Al7BN8 (Cm, no. 8), boron-site tungsten (W(B)), chemically ordered alloy by r2SCAN (remark: the spin is unsure) -> W site-projected magnetic moment inside the PAW augmentation sphere, defect charge -1 2.75 μB
Si2CN4 (silicon carbodiimide nitride) (Aea2, no. 41), interstitial tungsten (W(i)) by r2SCAN (remark: the spin is unsure; a lower state may be missing) -> W site-projected magnetic moment inside the PAW augmentation sphere, defect charge +3 0.94 μB, W site-projected magnetic moment inside the PAW augmentation sphere, defect charge +1 0.75 μB, W site-projected magnetic moment inside the PAW augmentation sphere, defect charge -1 0.74 μB, W site-projected magnetic moment inside the PAW augmentation sphere, defect charge -3 0.67 μB